Simulation summary

With r²SCAN, we obtain for Ag2CdPbS2Se2 in Fmm2 (+2.4% shear strain between [100] and [010]) a lowest optical-branch frequency at the BZ center (negative for an imaginary mode) of 26.44 1/cm.
With PBEsol, we obtain for Ru3Zn in P4/mmm (remark: without LO-TO splitting) a top zone-centre optical mode of 242 1/cm.
Calculations on eta-AuSn4 in Ccce (+3% uniaxial strain along [100], other dimensions held) with r²SCAN (remark: doubtful) yield a strain energy of 6.472 meV per atom.
Calculations on AuCaPt2Y2 in I4mm with PBEsol yield a V/N of 21.3 Å^3/atom.
Calculations on AlIn in P21/m (on the lattice of InSn) with LDA yield a N(E) within ~0.2 eV of E_F of 0.478 states/eV per atom and a mean Fermi velocity ⟨v_F⟩ of 10.38 10⁵ m/s.
With LDA, we obtain for Li2SiS3 in Cc a computed minimum direct energy gap of 3.109 eV.
Calculations on kesterite Ag2ZnGeS4 in I-4 with TM (remark: doubtful: it includes the strain energy of another functional's geometry) yield a ΔH_f of -0.35 eV/atom. When Ag2ZnGeS4 (phase not stated) is measured, the formation enthalpy is -448.9 kJ/mol (298.15 K, from equilibrium with GeS, Ge and ZnS, extrapolated from about 500 K, EMF of galvanic cells).
With PBEsol, we obtain for Mo3WO12 in P1 (+1.5% biaxial strain in the (001) plane) (remark: doubtful) an average electronic part of the relative permittivity of 5.942 and a static refractive index n(0) averaged over directions of 2.438.
Calculations on Hf4RhZn in P4/mmm (+3% biaxial strain in the (001) plane, other dimensions held) with r²SCAN yield a N(E) within ~0.2 eV of E_F of 0.569 states/eV per atom, a strain energy of 31.91 meV per atom and an average in-plane stress (σ_xx + σ_yy)/2 (tensile > 0) of 8.383 GPa.
With TASK, we obtain for AlBN2 in R3m (-1.5% uniaxial strain along [0001]) a computed minimum direct energy gap of 5.149 eV.
With MACE-MPA-0 (machine-learned potential), we obtain for Fe9SiSn2 in Immm a V/N of 12.9 Å^3/atom.
Calculations on Hf2SSe in Imma with PBEsol (remark: without LO-TO splitting) yield a top zone-centre optical mode of 312 1/cm.
Calculations on Sc2InGaO6 in P-3m1 (-3% uniaxial strain along [0001]) with HSE06 yield a V/N of 12.0 Å^3/atom.
Calculations on gittinsite (CaO7Si2Zr) with r2SCAN+D3(BJ)-ATM (remark: doubtful: it includes the strain energy of another functional's geometry) yield a ΔH_f of -3.38 eV/atom.
With r²SCAN, we obtain for AlGaN2 in P4/nmm (+3% shear strain between [110] and [001]) (remark: without LO-TO splitting) a top zone-centre optical mode of 752 1/cm.
Calculations on Mg2PbSe4Sn in Pmm2 with PBEsol yield an orientationally averaged effective hole mass (harmonic average) of 0.277 m₀, a modulus of rigidity (Hill average) of 29.94 GPa, an E_Hill of 76.61 GPa, a Voigt-Reuss-Hill Poisson ratio ν_VRH of 0.279 and a longitudinal sound speed in the polycrystalline material of 4.059 km s⁻¹.